Computed values

* IrCo3N [Pm-3m]: DFT-PBEsol volume 10 Å³/atom
* Cu8Cd [I4/mmm]: SevenNet-l3i5 (machine-learned potential) volume 13 Å³/atom
* AlCo5 [P-62m], at a pressure of 4 GPa: DFT-PBEsol volume 11 Å³/atom
* TaCs2OBr5 [I4mm]: DFT-HSE06 volume 36 Å³/atom
* Ti2PSb [P6_3/mmc], +1% strain applied along the [11-20] axis: LDA+SOC volume 17 Å³/atom
* Nb2NiAl3 [P63/mmc], +1.2% biaxial strain in the (10-10) plane: DFT-PBEsol volume 15 Å³/atom
* Al3Pt2Nb [P4/mmm]: PET-OMat-S (machine-learned potential) volume 15 Å³/atom
* Mo3Ti4 [Cm]: DFT-PBEsol volume 16 Å³/atom